Simulation summary

Within r2SCAN+rVV10, the band of the umbrella of CH3 bonded to N (6 modes per cell) at the reacting site before the step O-Mo(NMe2)3* → O-MoH(NMe2)2* + MeN=CH2 (earlier: Mo(NMe2)4 binds at O-H and loses NMe2 as HNMe2) on hydroxylated α-cristobalite SiO2(101) (single silanols, 4.9 OH/nm²) (1.6 nm² surface cell) (remark: not checked against measurements) is found to have an integrated IR absorption intensity per cell, polarised along the surface normal of 1.6 km/mol.

Within rev-vdW-DF2, the band of the symmetric C-H stretch of CH3 bonded to two Zn (one mode per cell) at the reacting site after the step AlMe2* → AlMe* + Me* (earlier: AlMe3 monomer dissociates at its bond to Me) on bare amorphous InGaZnO4 (1.2 nm² cell) (remark: not checked against measurements; one small patch, and a learned potential made the glass; the product may have lower forms) is found to have an integrated IR absorption intensity per cell, polarised along the surface normal of 0.3 km/mol.

The band of the antisymmetric deformation of CH3 bonded to Ge (2 modes per cell) at the reacting site after the step GeH3CH3(g) → GeH2CH3* + H* (at the two atoms of one dimer (bare Si and bare Si)) on clean, 2×1-reconstructed (001) face of silicon (2.4 nm² surface cell) was studied in r2SCAN+rVV10 (remark: not checked against measurements; the product may have lower forms), where its integrated IR absorption intensity per cell, polarised along the surface normal equals 4.2 km/mol.

Within rev-vdW-DF2, the band of the symmetric stretch of H bonded to B and Mo (mixed with the antisymmetric Mo-B stretch of B bonded to four Mo; antisymmetric stretch of H bonded to B and Mo; the 3rd highest in wavenumber of 3 such; one mode per cell) at the reacting site after the step BH3 → BH2* + H* on clean Mo(110) (1.1 nm² surface cell) (remark: not checked against measurements; the product may have lower forms) is found to have an integrated IR absorption intensity per cell, polarised along the surface normal of 0.0 km/mol.

Within rev-vdW-DF2, the band of the bend of NH bonded to two Si (one mode per cell) at the reacting site before the step N-HfCl3* + N2H4 → N-HfCl2(NHNH2)* + HCl (earlier: HfCl4 binds at N-H and loses Cl as HCl) on β-Si3N4(0001) with 6.0 NH2 and 6.0 NH per nm² (1.5 nm² cell) (remark: not checked against measurements) is found to have an integrated IR absorption intensity per cell, polarised along the surface normal of 5.4 km/mol.

Within r2SCAN+rVV10, the band of the C-H stretch of CH2 bonded to three Ru (the lower in wavenumber of 2 such; one mode per cell) at the reacting site after the step Me* → CH2* + H* (earlier: Me is adsorbed alone) on clean Ru(0001) (1.0 nm² surface cell) (remark: not checked against measurements; the product may have lower forms) is found to have an integrated IR absorption intensity per cell, polarised along the surface normal of 0.0 km/mol.